H-doped InGaZnO<sub>4</sub> (R3m, 6.25% of O sites substituted, 3.1×10²¹ cm⁻³), crystal with Ga and Zn in separate layers, periodic array of neutral dopants, site beside 1 Ga and 3 Zn, at the undoped r2SCAN lattice, no spin-orbit coupling / TASK on r2SCAN geometries (remark: the same calculation in HSE06 missed its lab check) / calculated change in the band gap on doping (between the host-like band edges) 0.507 eV
ZrO<sub>2</sub>:Si (Pca2₁, Si on 6.25% of cation sites), biaxially strained (0%) (111) film, one Zr<sub>30</sub>Si<sub>2</sub>O<sub>64</sub> special quasi-random supercell, monodomain state, direction 1 the long axis and direction 3 the polar axis, with P measured from fluorite / GGA-PBEsol (remark: not checked against measurements) / piezoelectric constant e33 -1.55 C/m² / piezoelectric constant e31 -1.52 C/m² / piezoelectric constant e32 -1.61 C/m² / piezoelectric constant e15 -0.28 C/m² / piezoelectric constant e24 0.90 C/m²
monoclinic P21/c HfO<sub>2</sub> doped with 6.25% Si on the cation sites, fully relaxed, single Hf<sub>30</sub>Si<sub>2</sub>O<sub>64</sub> SQS / LDA (remark: not checked against measurements) / mean optical permittivity 4.89
monoclinic (P21/c) ZrO2 with Sm on 6.25% of the cation sites and compensating vacancies on 1.56% of the O sites, stress-free, one quasi-random Zr30Sm2O63 cell / r2SCAN+rVV10 / effective coordination number of Sm 6.8 / mean bond length of Sm 2.318 Å / effective coordination number of Zr 6.6 / mean bond length of Zr 2.139 Å / effective coordination number of O 3.4 / mean bond length of O 2.147 Å
gaseous TaH2F3, name: trifluorodihydridotantalum / binary-encounter-Bethe (BEB) theory on Hartree-Fock orbitals with an ωB97M-V threshold (remark: not checked against measurements; Hartree-Fock's electronic state may differ from DFT's) / peak total electron-impact ionization cross section 7.07 Å² / electron energy at the peak of the ionization cross section 106 eV
AuTe2I (space group Pmma), r2SCAN structure, axes b < c < a / HSE06 (remark: without dispersion, so weakly bound layers or chains may lie too far apart; its Fermi surface is small, so slight doping could change this greatly) / product ρλ of resistivity and mean free path (constant mean free path, along a) 786 ×10⁻¹⁶ Ω m² / product ρλ of resistivity and mean free path (constant mean free path, along b) 256 ×10⁻¹⁶ Ω m² / product ρλ of resistivity and mean free path (constant mean free path, along c) 536 ×10⁻¹⁶ Ω m² / product ρλ of resistivity and mean free path (constant mean free path, from the conductivity's mean over directions) 426 ×10⁻¹⁶ Ω m²
MeOH adsorbed on W(110), with half a layer of O in threefold hollows (2×1), intact molecule, surface coverage 0.88 nm^-2 / vdW-DF2 / shortest bond from adsorbate O to surface W 2.38 Å
Ir/Ir(111), single adatom at an A-type step with alternating Ir and Bi edge atoms / RPBE (remark: the adatom is metastable, as it's lower once it enters or rearranges the surface; the added element's arrangement is assumed) / energy at the step's foot relative to the terrace -1.052 eV
amorphous SiO<sub>2</sub> with a surface OH density of 4.1 nm⁻², band of the bend of OH bonded to Hf and Si (one mode per cell) at the reacting site before the step O-H* + O-HfCl3* → (O)2HfCl2* + HCl (earlier: HfCl4 binds at O-H and loses Cl as HCl), cell area 1.5 nm² / rev-vdW-DF2 (remark: not checked against measurements; one small patch, and a learned potential made the glass) / infrared intensity (per cell, field normal to the surface) 74 km/mol
amorphous In-Zn oxide (In:Zn = 1:3), In atom (bonded to 5 O; 3.28 Å from the defect) at an O vacancy holding two H (charge +2; as one H on metal and a hydroxyl; the missing O was bonded to 3 In and 1 Zn; nearest metals Zn at 2.1 Å, In at 2.1 Å, In at 2.2 Å, In at 2.7 Å and Zn at 2.8 Å) / r²SCAN (remark: such values missed their lab check, which had only other elements; a learned potential made the glass) / quadrupole coupling C_Q of ¹¹⁵In 203 MHz / field-gradient asymmetry η 0.77
D513 Cu2Al3(11-20) with 16.2 O atoms per nm², deposited at random and annealed, mean value from 2 model surfaces, 142 Å² per periodic surface cell / PBEsol + Boltzmann transport (remark: the same calculation in r2SCAN missed its lab check on pure metals; a wider cell would probably scatter more) / diffuseness 1 - p of electron scattering (share of drift momentum lost, 0 if specular) 0.768 / added resistivity times thickness per surface of a thick film (averaged over current directions) 20.68 μΩ cm nm / added resistivity times thickness per surface of a thick film (current along [0001]) 25.48 μΩ cm nm / added resistivity times thickness per surface of a thick film (current along [1-100]) 15.83 μΩ cm nm
the reaction Mo(C6H6)* → Mo(cyclo[CCHCHCHCHCH])* + H* on Mo/N-terminated β-Mo2N(001) / harmonic transition-state theory on rev-vdW-DF2 (remark: this method missed its lab check on barriers) / log10 of the forward rate constant in s⁻¹ (200 °C) 5.7 / log10 of the forward rate constant in s⁻¹ (300 °C) 6.8 / log10 of the forward rate constant in s⁻¹ (400 °C) 7.6 / log10 of the backward rate constant in s⁻¹ (300 °C, per site at unit coverages) 6.9
gaseous Bi(OtBu), name: (tert-butoxo)bismuth / ωB97X-D3(BJ) / Bi-O distance 2.059 Å
gaseous MoCl(NCMe)2, name: bis(acetonitrile)chloromolybdenum / binary-encounter-Bethe (BEB) theory on Hartree-Fock orbitals with an ωB97M-V threshold (remark: not checked against measurements; Hartree-Fock's electronic state may differ from DFT's) / total electron-impact ionization cross section at 50 eV 21.0 Å² / total electron-impact ionization cross section at 70 eV 22.0 Å² / total electron-impact ionization cross section at 100 eV 21.2 Å² / total electron-impact ionization cross section at 200 eV 16.8 Å² / total electron-impact ionization cross section at 500 eV 9.85 Å² / total electron-impact ionization cross section at 1000 eV 5.97 Å²
dissociation of adsorbed WOF<sub>2</sub> into WF<sub>2</sub>* and O* on Si-terminated t-WSi<sub>2</sub>(112) (tetragonal) / harmonic transition-state theory on rev-vdW-DF2 (remark: this method missed its lab check on barriers) / log10 of the forward rate constant in s⁻¹ (200 °C) 4.7 / log10 of the forward rate constant in s⁻¹ (300 °C) 6.2 / log10 of the forward rate constant in s⁻¹ (400 °C) 7.2 / log10 of the reaction probability per collision from the gas (300 °C) 0.0
SiO<sub>2</sub>/Si(001) stack (structure 2), Si atom (bonded to 1 F at 1.60 Å, 1 O at 1.64 Å and 2 Si at 2.35 to 2.37 Å; bonded to the added F; 2.7 Å into the Si from the interface) at a regular Si-Si bond with added 2 F (charge 0; 1.1 Å into the Si from the interface) in a stack / HSE06 ΔSCF (remark: atoms' shifts narrowly missed their lab check; one small model of the interface; the frozen core made Si's shifts 12% too large in test molecules) / core-level Si 2p binding-energy shift (relative to the same atom without the defect) 0.96 eV
La + Bi system (two neutral atoms in free space), lowest-energy state found, with respect to the isolated atoms / scalar-relativistic r2SCAN (remark: not checked against measurements) / interaction energy (0.9 Å apart) 614.6 eV / interaction energy (1 Å apart) 394.9 eV / interaction energy (1.1 Å apart) 259.8 eV
amorphous In-Ga-Zn oxide (In:Ga:Zn = 1:2:1), Zn atom (neighbours O at 1.84, 1.92 and 1.93 Å; nearest metal Ga at 3.06 Å; 2.03 Å from the defect) at an O vacancy (charge +1; the missing O was bonded to 1 In, 1 Ga and 1 Zn; nearest metals Ga at 1.9 Å, Zn at 2.0 Å, In at 2.9 Å, Ga at 3.1 Å and Ga at 3.2 Å) / LAK on r2SCAN geometries (remark: a learned potential made the glass; this form is never the stable one in HSE06) / net s spin on the atom (in its PAW sphere) 0.007 electrons / net p spin on the atom (in its PAW sphere) 0.023 electrons / net d spin on the atom (in its PAW sphere) 0.017 electrons
aqueous oxidation of the Si-Si bond of SiH3-SiH3 (a cluster model of silicon) by H2O2 with HCl, 3 additional explicit water molecules, 1 M preassociated etchant, single-step oxidation / r2SCAN-D4/SMD//B3LYP-D4 (remark: this method missed its lab check) / Gibbs energy barrier at 25 °C (largest rise from the reactants or any minimum reached first) 87.8 kJ/mol / log10 of the Eyring rate per bond in s⁻¹ (25 °C, 1 mol/L of preassociated etchant) -2.6
gas-phase reaction ZnMe(StBu) → ZnMe(SH) + Me2C=CH2 / r2SCAN-D4//PBE0-D3(BJ) (remark: not checked against measurements) / activation enthalpy at 298 K (one step) 198.3 kJ/mol
AlCTi<sub>2</sub> (space group P6<sub>3</sub>/mmc), Ru<sub>Ti</sub> defect / r²SCAN / Bader charge of Ru -0.61 e / magnetic moment of Ru 0.0 μB / relaxation volume -6.5 Å³ / shortest Ru-C distance 2.13 Å
single Cu atom adsorbed on Co(10-10) / r2SCAN+rVV10 (remark: this method missed its lab check on metal adatoms) / adsorption energy from the free atom (negative if bound) -3.657 eV
SiCl<sub>3</sub>* → SiCl<sub>2</sub>* + Cl* step on the Si-terminated PtSi(011) slab (axes b < a < c) / harmonic transition-state theory on RPBE//rev-vdW-DF2 / log10 of the forward rate constant in s⁻¹ (200 °C) 5.3 / log10 of the forward rate constant in s⁻¹ (300 °C) 6.6 / log10 of the forward rate constant in s⁻¹ (400 °C) 7.5 / log10 of the backward rate constant in s⁻¹ (300 °C, per site at unit coverages) 4.8
RuO<sub>4</sub> adsorbed on the clean RuAl(110) surface, intact molecule, surface coverage 1.00 nm^-2 / rev-vdW-DF2 (remark: partly dissociated, with a bond stretched by over 18%; at best metastable, as a reacted form is lower in r2SCAN+rVV10) / shortest bond from adsorbate Ru to surface Al 2.35 Å
clean (10-10) surface of AlN, Cl atom (bonded to Al, and to Al of the surface) of intact adsorbed AlMe2Cl, θ = 1.08 nm⁻² / PBEsol ΔSCF on r2SCAN+rVV10 geometries (remark: its lab check passed, but had no case like this; at best metastable, as a reacted form is lower) / core-level Cl 2p3/2 binding energy (from the vacuum level of the adsorbate-free surface, calibrated to one measured line) 204.79 eV
initially bare Al(110), after adsorbing 13.3 S per nm², reaction H2S(g) → S(surface) + H2(g), 0.90 nm² cell / rev-vdW-DF2//r2SCAN+rVV10 (remark: r2SCAN+rVV10 missed its lab check; a rebuilt layer, which a real surface needn't reach) / mean reaction energy (from zero up to this coverage) -1.83 eV
the La vacancy on Al/La-terminated C15 Al2La(111), top atoms shifted to the lowest form found in the cut's own cell / RPBE (remark: the same calculation in r2SCAN missed its lab check on pure metals' adatoms; a lower form of the defect may exist) / migration barrier 1.35 eV / activation energy of diffusion, formation plus migration (stoichiometric crystal at 300 °C) 2.95 eV
gaseous SiMeF2, name: difluoro(methyl)silicon / PBE0-D3(BJ)//ωB97X-D3(BJ) (remark: this method's mean absolute error is over its lab check's limit) / adiabatic electron affinity 1.47 eV
the gas-phase reaction SeEt2 → SeEt + Et / PBE0-D3(BJ) / bond dissociation enthalpy at 298 K 260.1 kJ/mol / reaction entropy at 298 K and 1 bar 193 J/(mol K)
polar Pca2₁ phase of ZrO<sub>2</sub> with 3.12 cat.% La and 3.12 cat.% Ta, σ = 0, Zr<sub>30</sub>LaTaO<sub>64</sub> SQS (one configuration), lowest path found for P reversal of 32 f.u., no constraint on the path / GGA-PBEsol (remark: not checked against measurements) / switching barrier 30.9 meV per formula unit
antipolar orthorhombic (Pbca) Hf0.5Zr0.5O2 with Ga on 18.8% of the cation sites and compensating vacancies on 4.69% of the O sites, stress-free, one quasi-random Hf13Zr13Ga6O61 cell / LDA (remark: not checked against measurements) / shortest edge of the pseudocubic cell 4.956 Å / middle edge of the pseudocubic cell 4.996 Å / longest edge of the pseudocubic cell 5.129 Å
bare Ru(0001) surface, surface Ru atom (bonded to 9 Ru, and to O of the adsorbate; 0.1 Å above the adsorbate-free surface's top heavy atom) beside the adsorbed product of the step MoOCl4 → MoOCl3* + Cl*, θ = 0.99 nm⁻² / r2SCAN ΔSCF on r2SCAN+rVV10 geometries (remark: its lab check passed, but had no case like this; the product may have lower forms) / core-level Ru 3d5/2 binding energy (from the Fermi level, calibrated to one measured line) 279.92 eV / core-level Ru 3d5/2 binding-energy shift (relative to the substrate's own line) -0.07 eV / initial-state part of the Ru 3d5/2 shift (relative to the substrate's own line) -0.02 eV / final-state (screening) part of the Ru 3d5/2 shift (relative to the substrate's own line) -0.05 eV